DFT results

[PBEsol+DMFT] Ti5AgCo4 (#123): largest lasting moment of a d shell in the paramagnet = 0.431 μB, largest instantaneous moment of a d shell = 1.687 μB, mass enhancement of the quasiparticles = 1.526
[PBEsol+DMFT] PdTa3 (#65): largest lasting moment of a d shell in the paramagnet = 0.000 μB, largest instantaneous moment of a d shell = 0.796 μB, mass enhancement of the quasiparticles = 1.004
[PBEsol+DMFT] AlMn (#221): largest lasting moment of a d shell in the paramagnet = 2.459 μB, largest instantaneous moment of a d shell = 2.895 μB
[PBEsol+DMFT] Sn2In3Pd4Sb (#156): largest lasting moment of a d shell in the paramagnet = 0.016 μB, largest instantaneous moment of a d shell = 0.709 μB, mass enhancement of the quasiparticles = 1.006
[PBEsol+DMFT] Al2PdPtLa (#129): largest lasting moment of a d shell in the paramagnet = 0.002 μB, largest instantaneous moment of a d shell = 0.690 μB, mass enhancement of the quasiparticles = 1.003
[PBEsol+DMFT] Al2CuCo3 (#156), external pressure of 4.5 GPa: largest lasting moment of a d shell in the paramagnet = 0.509 μB, largest instantaneous moment of a d shell = 1.502 μB, mass enhancement of the quasiparticles = 1.773
[PBEsol+DMFT] Heusler Co2FeGe (#225), -1% (001) biaxial strain: largest lasting moment of a d shell in the paramagnet = 2.521 μB, largest instantaneous moment of a d shell = 2.722 μB
[PBEsol+DMFT] NiGeF4 (#15), external pressure of 3 GPa: largest lasting moment of a d shell in the paramagnet = 1.932 μB, largest instantaneous moment of a d shell = 1.949 μB
[PBEsol+DMFT] SnFe3 (#194): largest lasting moment of a d shell in the paramagnet = 1.647 μB, largest instantaneous moment of a d shell = 2.248 μB, mass enhancement of the quasiparticles = 4.316
[PBEsol+DMFT] CuAsN2 (C2): largest lasting moment of a d shell in the paramagnet = 0.008 μB, largest instantaneous moment of a d shell = 0.261 μB, mass enhancement of the quasiparticles = 1.000
[PBEsol+DMFT] Zn2CrS4 (P1) (remark: not the ground state): largest lasting moment of a d shell in the paramagnet = 1.255 μB, largest instantaneous moment of a d shell = 2.183 μB
[PBEsol+DMFT] Co2Ca2O5 (#123) (remark: not the ground state): largest lasting moment of a d shell in the paramagnet = 1.981 μB, largest instantaneous moment of a d shell = 2.323 μB, mass enhancement of the quasiparticles = 5.028
[PBEsol+DMFT] CoFe3N4 (#215), +0.5% (001) biaxial strain: largest lasting moment of a d shell in the paramagnet = 0.282 μB, largest instantaneous moment of a d shell = 1.843 μB, mass enhancement of the quasiparticles = 1.416
[PBEsol+DMFT] FeIr3 (Pm-3m), on the lattice of UIr3: largest lasting moment of a d shell in the paramagnet = 2.561 μB, largest instantaneous moment of a d shell = 2.845 μB
[PBEsol+DMFT] InCo2Fe2 (#166): largest lasting moment of a d shell in the paramagnet = 2.305 μB, largest instantaneous moment of a d shell = 2.602 μB
[PBEsol+DMFT] AgCr3S8 (#12): largest lasting moment of a d shell in the paramagnet = 2.874 μB, largest instantaneous moment of a d shell = 3.159 μB